DFT results

TlAgMnSnBr6 [R3] was studied in r2SCAN, where its volume equals 31.2 Å³ per atom.